DFT results

[DFT-PBEsol] LaNa2SbTe4 (P2/m, no. 10): volume = 32 Å³/atom
[PBEsol+DMFT] VNbTaO6 (Cm, no. 8): largest lasting moment of a d shell in the paramagnet = 2.956 μB, largest instantaneous moment of a d shell = 3.022 μB
[hybrid DFT (HSE06)] GaIn7As4Sb4 (Pm, no. 6), Ge_{As} center (site 1 of 4), 1 in 8 (remark: doubtful: it includes the strain energy of another functional's geometry): substitution energy = 1.1 eV
[DFT (r2SCAN)] VCl3 (P-31m, no. 162), 2D sheet, 2 layers: electron affinity = 6.1 eV
[PBEsol+DMFT] FeNaF3 (Pnma, no. 62): calculated band gap = 4.5 eV
[DFT (r2SCAN)] Rh2BaGeP (I4mm, no. 107): density of states within about 0.2 eV of the Fermi level = 0.381 states/eV per atom
[r2SCAN+rVV10] NiFe2Hf3 (P4/mmm, no. 123), Pt_{Ni} center, 1 in 4: substitution energy = -1.2 eV
[DFT (LDA)] BaInGa2Ge (C2): density of states within about 0.2 eV of the Fermi level = 0.305 states/eV per atom
[PET-OMAD-S (machine-learned potential)] Zn2Ca2SiGe (P-6m2, no. 187): shear modulus (Hill average) = 42.85 GPa, Young's modulus (Hill average) = 101.7 GPa, elastic constant C11 = 155.2 GPa, elastic constant C12 = 29.54 GPa, elastic constant C13 = 30.16 GPa, elastic constant C33 = 54.54 GPa
[DFT (LDA)] ZnMo2 (10-10) (P-3m1, no. 164), 11.5 Å film: density of states within about 0.2 eV of the Fermi level = 0.771 states/eV per atom
[DFT (r2SCAN)] Cs3H2Br (P-3m1), neutral H vacancy, 24-atom cell, from the pure elements: defect formation energy = 0.8 eV
[DFT (r2SCAN)] Al9Ag2Ti (P4/mmm, no. 123), Au_{Ag} center, 1 in 8: density of states within about 0.4 eV of the Fermi level = 0.389 states/eV per atom
[r2SCAN+D3(BJ)] Sb3AsS6 (P2_1/m, no. 11), Br_{S} center (site 3 of 6), 1 in 24 (remark: doubtful): substitution energy = -0.4 eV
[hybrid DFT (HSE06)] monoclinic HfO2 (P2_1/c, no. 14), As_{O} center (3-fold site), 1 in 16: calculated widest gap near the Fermi level = 1.703 eV, calculated gap between filled and empty levels = 1.703 eV, net spin moment of the cell = 1 μB, largest spin moment on one atom = 0.422 μB; vs experimental value: undoped HfO2 (monoclinic, P21/c): band gap = 5.7 eV
[DFT-PBEsol] Ge2Mg2Se3Te (Cm, no. 8): hole mass (harmonic mean over directions) = 0.239 m_e, median energy of the optical transitions = 2.450 eV
[DFT (r2SCAN)] Sn2Pb2SeTe3 (R3m, no. 160), Sb_{Te} center (next to 6 Sn), 8.33% Sb: lattice constant a = 4.471 Å, lattice constant c = 44.21 Å, mean distance from the doped site to its 6 nearest neighbours = 3.086 Å, change in volume per atom = -1.526 %
[HSE06+D3] GaIn5Se3S3 (Cm, no. 8): calculated band gap = 1.6 eV
[optPBE-vdW] Mo5Pt4 (I4/mmm) (remark: doubtful: it includes the strain energy of another functional's geometry): energy of formation = -0.2 eV/atom
[DFT-PBEsol] TaLaBa2O6 (R-3, no. 148), Zr_{La} center, 1 in 4 (remark: doubtful): net spin moment of the cell = 0.333 μB, largest spin moment on one atom = 0.054 μB
[BLYP] GaNa3H6 (Fm-3m, no. 225): calculated band gap = 0.8 eV
[AM05] Ba4RhO6 (I4/mmm), neutral O vacancy (next to 6 Ba), 33-atom cell, from the pure elements (remark: doubtful: it includes the strain energy of another functional's geometry): defect formation energy = 4.3 eV
[DFT-PBEsol] Al4PdIr3La2 (P-4m2, no. 115), Au_{Pd} center, 1 in 4: density of states within about 0.4 eV of the Fermi level = 0.654 states/eV per atom
[DFT (r2SCAN)] RhRu2Ti3 (P4/mmm, no. 123): density of states within about 0.4 eV of the Fermi level = 0.681 states/eV per atom
[optB86b-vdW] Ti (R-3m), (11-20) surface, 7.2 Å film: work function = 3.5 eV; vs experimental value: Ti (P63/mmc): work function = 4.33 eV (approximate)
[DFT (LDA)] Mg2C (Fm-3m, no. 225), Sn_{Mg} center, 1 in 32 (remark: doubtful: it includes the strain energy of another functional's geometry): substitution energy = 3.0 eV
[vdW-DF3-opt1] SnNi2Zr2 (P4_2/mnm, no. 136), V_{Sn}^× center, 40-atom cell: density of states within about 0.4 eV of the Fermi level = 0.670 states/eV per atom
[r2SCAN+rVV10] BaMg11Zn (P-1), neutral Zn-on-Mg antisite (next to 2 Ba, 9 Mg and 1 Zn), 26-atom cell: density of states within about 0.4 eV of the Fermi level = 0.423 states/eV per atom
[rMS-RPBEl] MgYCu4 (F-43m): density of states within about 0.4 eV of the Fermi level = 0.446 states/eV per atom
[DFT-PBEsol] MoW2, (101)-oriented film, about 12 Å thick ({310} on the underlying cubic axes), with V for the outermost W: work function = 3.9 eV
[hybrid DFT (HSE06)] Ca9Mg9Pd16Au2Si18 (P1), middle pair: density of states within about 0.4 eV of the Fermi level = 0.342 states/eV per atom
[hybrid DFT (HSE06)] V4AuAlB2 (Amm2): density of states within about 0.4 eV of the Fermi level = 0.342 states/eV per atom
[vdW-DF-C09] La8Ir3PdAu4 (R-3m), neutral La vacancy (next to 3 Au, 2 Ir and 1 Pd), 32-atom cell: density of states within about 0.4 eV of the Fermi level = 0.618 states/eV per atom